Calculated properties

compound & method & remark & result \\
\hline
rhombohedral KHoS$_{2}$(10$\bar{1}$4) on cubic GaAs(110) & r2SCAN+rVV10 & - & work of separation per unit area 0.540 J/m^2; minimum atom–atom distance between film and substrate 2.43 angstrom; interface dipole -1.31 eV \\
cubic TiN(100) on half-Heusler YNiSb(100) & r2SCAN+rVV10 & this method failed a lab check: work of separation & work of separation per unit area 1.50 J/m^2 \\
fcc Pt(111) on β-In$_{2}$S$_{3}$(001), fit 2 & r2SCAN+rVV10 & this method failed a lab check: work of separation & work of separation per unit area 1.43 J/m^2 \\
hexagonal GaS(0001) on trigonal CaCd$_{2}$P$_{2}$(0001) & r2SCAN+rVV10 & - & work of separation per unit area 0.310 J/m^2; minimum atom–atom distance between film and substrate 3.06 angstrom; interface dipole -0.101 eV \\
cubic BaSe(100) on hexagonal MoSe$_{2}$(0001) & r2SCAN+rVV10 & - & work of separation per unit area 0.362 J/m^2; minimum atom–atom distance between film and substrate 3.48 angstrom; interface dipole -0.442 eV \\
orthorhombic AlInN$_{2}$(110) [wurtzite (10-10)] on cubic RbF(100), fit 2 & r2SCAN+rVV10 & - & work of separation per unit area 0.856 J/m^2; minimum atom–atom distance between film and substrate 1.79 angstrom; interface dipole 2.57 eV \\
tetragonal ZrAl$_{3}$(001) on tetragonal HgCdTe$_{2}$(001) [zincblende (100)] & r2SCAN+rVV10 & this method failed a lab check: work of separation & work of separation per unit area 1.14 J/m^2 \\
orthorhombic PdGe(101) on cubic MgAu(110) & r2SCAN+rVV10 & - & work of separation per unit area 2.08 J/m^2; minimum atom–atom distance between film and substrate 2.62 angstrom; contact potential difference 0.532 eV \\
Ru(0001) on Al2O3(100) (β-gallia structure) & r2SCAN+rVV10 & this method failed a lab check: a work of adhesion's change between two substrates & interface separation energy 0.730 J/m^2; work of adhesion W$_{ad}$ (at most 2γ_metal) 0.728 J/m^2; contact angle 141 deg \\
R-3 CaPdF6(01-12) on P6322 BaAl2O4(10-10) & r2SCAN+rVV10 & - & work of separation per unit area 1.24 J/m^2; minimum atom–atom distance between film and substrate 1.75 angstrom; interface dipole 1.17 eV \\
hcp Lu(0001) on trigonal NiTe$_{2}$(0001) & r2SCAN+rVV10 & - & work of separation per unit area 2.40 J/m^2; minimum atom–atom distance between film and substrate 2.86 angstrom; contact potential difference -0.866 eV \\
cubic LiCl(100) on cubic Bi$_{2}$Sn$_{2}$O$_{7}$(110) & r2SCAN+rVV10 & - & work of separation per unit area 0.512 J/m^2; minimum atom–atom distance between film and substrate 1.91 angstrom; interface dipole 0.169 eV \\
tetragonal Na$_{2}$HgO$_{2}$(001) on cubic MgS(100), fit 2 & r2SCAN+rVV10 & - & work of separation per unit area 0.339 J/m^2; minimum atom–atom distance between film and substrate 1.98 angstrom; interface dipole -1.16 eV \\
hexagonal InN(11$\bar{2}$0) on cubic CrN(100) & r2SCAN+rVV10 & - & work of separation per unit area 1.66 J/m^2; minimum atom–atom distance between film and substrate 2.07 angstrom; interface dipole 0.532 eV \\
tetragonal YPO$_{4}$(100) on hexagonal MoTe$_{2}$(0001) & r2SCAN+rVV10 & - & work of separation per unit area 0.397 J/m^2; minimum atom–atom distance between film and substrate 3.15 angstrom; interface dipole 0.236 eV \\
Fm-3m ScS(100) on Fm-3m La(100) & r2SCAN+rVV10 & - & work of separation per unit area 1.62 J/m^2; minimum atom–atom distance between film and substrate 2.89 angstrom; contact potential difference -0.0733 eV \\
bcc Li(100) on hexagonal Yb$_{3}$Si$_{5}$(10$\bar{1}$0) & r2SCAN+rVV10 & - & work of separation per unit area 1.69 J/m^2; minimum atom–atom distance between film and substrate 2.51 angstrom \\
hexagonal ScTe(10$\bar{1}$0) on fcc Rh(110) & r2SCAN+rVV10 & - & work of separation per unit area 2.70 J/m^2; minimum atom–atom distance between film and substrate 2.47 angstrom; contact potential difference -0.918 eV \\
hexagonal Ti(10$\bar{1}$0) on cubic TiC(100) & r2SCAN+rVV10 & - & work of separation per unit area 4.09 J/m^2; minimum atom–atom distance between film and substrate 2.10 angstrom; contact potential difference -0.525 eV \\
hexagonal Ti$_{5}$Si$_{3}$(10$\bar{1}$0) on orthorhombic ZrSi(001) & r2SCAN+rVV10 & - & work of separation per unit area 3.28 J/m^2; minimum atom–atom distance between film and substrate 2.44 angstrom; contact potential difference 0.187 eV \\
tetragonal MoSi$_{2}$(110) on rhombohedral Bi$_{2}$Te$_{2}$Se(0001) & r2SCAN+rVV10 & this method failed a lab check: work of separation & work of separation per unit area 1.25 J/m^2 \\
cubic CoAl(100) on rhombohedral Sb(0001), fit 2 & r2SCAN+rVV10 & - & work of separation per unit area 3.29 J/m^2; minimum atom–atom distance between film and substrate 2.38 angstrom; contact potential difference 0.177 eV \\
hexagonal Mg(0001) on TaN(10$\bar{1}$1) [P$\bar{6}$m2] & r2SCAN+rVV10 & - & work of separation per unit area 2.59 J/m^2; minimum atom–atom distance between film and substrate 2.49 angstrom; contact potential difference -0.508 eV \\
hexagonal Re(10$\bar{1}$0) on monoclinic ZnSiO$_{3}$(100) & r2SCAN+rVV10 & this method failed a lab check: work of separation & work of separation per unit area 1.60 J/m^2 \\